| compound | case | theory | remark | result |
|---|---|---|---|---|
| hydroxyl-covered monoclinic HfO2(-111) with OH densities of 2.3 nm⁻² (terminal) and 2.3 nm⁻² (bridging) | surface Hf atom (bonded to 6 O, and to O of the adsorbate; 1.8 Å below the adsorbate-free surface's top heavy atom; one of 2 alike) beside reacted acetic acid (split into C2H3O2 (on Hf) and H (on O)), coverage 0.76 per nm² | r²SCAN ΔSCF on r²SCAN+rVV10 geometries | its lab check passed, but had no case like this; other products may be lower; less sure for a transition metal in a compound | Hf 4f7/2 relative binding energy (substrate line set to zero) 0.12 eV; initial-state contribution to the Hf 4f7/2 core-level shift relative to the substrate peak 0.05 eV; ΔBE_final(Hf 4f7/2) vs. substrate peak 0.07 eV |
| dried amorphous SiO2, with strained, exposed Si and 1.4 free OH per nm² | Hf atom (bonded to 4 O, and to O of the surface) of intact adsorbed Hf(OMe)4, coverage 0.69 per nm² | HSE06 ΔSCF on r²SCAN+rVV10 geometries | not checked against measurements; one small patch, and a learned potential made the glass; the surface is metastable, as it has a lower form; at best metastable, as a reacted form is lower; less sure for a transition metal in a compound | core-level Hf 4f7/2 binding-energy shift (relative to Hf bonded to 4 O in gaseous Hf(OMe)4) 1.54 eV |